DFT results

## rutile SnO2(110) terminated by 4.7 terminal and 4.7 bridging OH groups per nm², reaction O-H* + RuO4 → O-RuO3(OH)*, 1.29 nm² supercell
r2SCAN+rVV10 results
remark: sensitive to the slab's thickness
H-O distance at the transition state (a bond that the reaction forms): 1.02 Å
Ru-O distance at the transition state (a bond that the reaction forms): 2.19 Å
O-H distance at the transition state (a bond that the reaction breaks): 1.58 Å
lower bound on the transition state's imaginary frequency: 46 cm-1
zero-point correction to the transition-state energy (relative to the separated reactants): 0.01 eV

## θ-TaN(0001) terminated by a full layer of NH at the next N sites, reaction N-H* + MoO2Cl2 → N-MoOCl2(OH)*, 0.89 nm² supercell
r2SCAN+rVV10 results
H-O distance at the transition state (a bond that the reaction forms): 1.04 Å
Mo-N distance at the transition state (a bond that the reaction forms): 3.09 Å
N-H distance at the transition state (a bond that the reaction breaks): 1.59 Å
lower bound on the transition state's imaginary frequency: 122 cm-1
zero-point correction to the transition-state energy (relative to the separated reactants): -0.05 eV

## a-Ta2O5 with 4.7 OH nm⁻², bearing O-Ru(C5H5)(CO)2* from O-H* + CpRu(CO)2Et → O-Ru(C5H5)(CO)2* + C2H6, reaction Ru(C5H5)(CO)2* + H2 → RuH(C5H5)(CO)2* + H* (with that H on an atom that held the fragment, and then RuC7H6O2 leaves to the gas), 1.27 nm² supercell
r2SCAN+rVV10 results
remark: one patch of a glass that a learned potential made; the slab has a lower form
H-O distance at the transition state (a bond that the reaction forms): 2.06 Å
Ru-H distance at the transition state (a bond that the reaction forms): 2.27 Å
H-H distance at the transition state (a bond that the reaction breaks): 0.76 Å
lower bound on the transition state's imaginary frequency: 279 cm-1
zero-point correction to the transition-state energy (relative to the separated reactants): 0.08 eV

## disordered RuO2 layer on Ru(0001), with 3.8 OH per nm² (a model of ruthenium's native oxide), reaction Zr(NMe2)4 → C8H23N4Zr* + H* (by C-H scission; Zr(NMe2)4 = tetrakis(dimethylamido)zirconium), 1.57 nm² supercell
r2SCAN+rVV10 results
remark: its electronic state is in doubt; one patch of a glass that a learned potential made
H-O distance at the transition state (a bond that the reaction forms): 1.31 Å
C-H distance at the transition state (a bond that the reaction breaks): 1.50 Å
lower bound on the transition state's imaginary frequency: 1421 cm-1

## amorphous MoO3 with 4.1 × 10¹⁴ OH/cm² (model of Mo native oxide), reaction C6H11O* + H2O → C6H12O + OH* at a full inhibitor layer of 3-hexyne (bound by hexyne + H* → C6H11*; 2.7 per nm²), 1.46 nm² supercell
r2SCAN+rVV10 results
remark: one patch of a glass that a learned potential made; the reference surface relaxed to a lower form
H-O distance at the transition state (a bond that the reaction forms): 1.15 Å
O-Mo distance at the transition state (a bond that the reaction forms): 2.09 Å
O-H distance at the transition state (a bond that the reaction breaks): 1.24 Å
O-Mo distance at the transition state (a bond that the reaction breaks): 2.14 Å
lower bound on the transition state's imaginary frequency: 855 cm-1
zero-point correction to the transition-state energy (relative to the separated reactants): 0.00 eV

## amorphous HfO2 surface with an OH density of 6.7 nm⁻², reaction OctSH → C8H17S* + H* (by S-H scission; OctSH = 1-octanethiol), 2.39 nm² supercell
r2SCAN+rVV10 results
remark: one patch of a glass that a learned potential made
H-O distance at the transition state (a bond that the reaction forms): 1.20 Å
S-Hf distance at the transition state (a bond that the reaction forms): 2.75 Å
S-H distance at the transition state (a bond that the reaction breaks): 1.67 Å
lower bound on the transition state's imaginary frequency: 352 cm-1

## model native oxide of W: a-WO3, 4.1 OH nm⁻², reaction C5H13O3Si* + H2O → C5H14O3Si + OH* at a full inhibitor layer of trimethoxy(propyl)silane (bound by Si(nPr)(OMe)3 + H* → SiC5H13O2* + CH4O; 2.0 per nm²), 1.46 nm² supercell
r2SCAN+rVV10 results
remark: one patch of a glass that a learned potential made
H-O distance at the transition state (a bond that the reaction forms): 1.17 Å
O-W distance at the transition state (a bond that the reaction forms): 2.04 Å
O-H distance at the transition state (a bond that the reaction breaks): 1.19 Å
lower bound on the transition state's imaginary frequency: 520 cm-1

## wurtzite CoO(0001) with 5.7 bridging OH per nm² (a model of cobalt's native oxide), reaction C4H12NOSi* + H2 → C4H13NOSi + H* at a full inhibitor layer of bis(dimethylamino)dimethylsilane (bound by SiMe2(NMe2)2 + H* → SiC4H12N* + C2H7N; 2.8 per nm²), 1.40 nm² cell
r2SCAN+rVV10 results
H-O distance at the transition state (a bond that the reaction forms): 1.26 Å
H-Co distance at the transition state (a bond that the reaction forms): 1.66 Å
H-H distance at the transition state (a bond that the reaction breaks): 1.01 Å
O-Co distance at the transition state (a bond that the reaction breaks, shorter of two): 2.02 Å
O-Co distance at the transition state (a bond that the reaction breaks, longer of two): 2.94 Å
lower bound on the transition state's imaginary frequency: 695 cm-1

## amorphous InGaZnO4 with 6.9 OH per nm², reaction O-H* + Hf(OtBu)4 → O-Hf(OtBu)3* + tBuOH (Hf(OtBu)4 = tetrakis(tert-butoxo)hafnium), 2.33 nm² cell
r2SCAN+rVV10 results
remark: one patch of a glass that a learned potential made; the slab has a lower form
H-O distance at the transition state (a bond that the reaction forms): 1.15 Å
Hf-O distance at the transition state (a bond that the reaction forms): 2.05 Å
O-H distance at the transition state (a bond that the reaction breaks): 1.28 Å
Hf-O distance at the transition state (a bond that the reaction breaks): 2.16 Å
lower bound on the transition state's imaginary frequency: 449 cm-1
zero-point correction to the transition-state energy (relative to the separated reactants): 0.03 eV

## bare TiN(100) surface, reaction CHO2* + H2 → HCOOH + H* at a full inhibitor layer of HCOOH (bound by HCOOH → CHO2* + ½ H2; 5.6 per nm²), 1.78 nm² supercell
r2SCAN+rVV10 results
H-O distance at the transition state (a bond that the reaction forms): 1.05 Å
H-H distance at the transition state (a bond that the reaction breaks): 1.30 Å
O-Ti distance at the transition state (a bond that the reaction breaks, shorter of two): 2.17 Å
O-Ti distance at the transition state (a bond that the reaction breaks, longer of two): 3.47 Å
lower bound on the transition state's imaginary frequency: 150 cm-1
zero-point correction to the transition-state energy (relative to the separated reactants): 0.14 eV

## Cu2O(100) with 5.6 bridging OH per nm² (a model of copper's native oxide), carrying the product of O-H* + Ru(EtCp)(dmpd) → O-Ru(EtCp)* + Hdmpd, reaction Ru(EtCp)* + H2 → RuH(EtCp)* + H* (with that H on an atom that held the fragment), 1.43 nm² cell
r2SCAN+rVV10 results
remark: the precursor's own reaction is doubtful
H-O distance at the transition state (a bond that the reaction forms): 1.57 Å
Ru-H distance at the transition state (a bond that the reaction forms): 1.79 Å
H-H distance at the transition state (a bond that the reaction breaks): 0.89 Å
lower bound on the transition state's imaginary frequency: 403 cm-1
zero-point correction to the transition-state energy (relative to the separated reactants): 0.10 eV

## dried amorphous SiO2, with strained, exposed Si and 1.4 free OH per nm², reaction O-H* + Hf(MeCp)2Me(OMe) → O-Hf(MeCp)2Me* + MeOH (Hf(MeCp)2Me(OMe) = methoxo(methyl)bis(methylcyclopentadienyl)hafnium), 1.45 nm² cell
r2SCAN+rVV10 results
remark: one patch of a glass that a learned potential made; the slab has a lower form
H-O distance at the transition state (a bond that the reaction forms): 1.20 Å
Hf-O distance at the transition state (a bond that the reaction forms): 2.60 Å
O-H distance at the transition state (a bond that the reaction breaks): 1.18 Å
lower bound on the transition state's imaginary frequency: 487 cm-1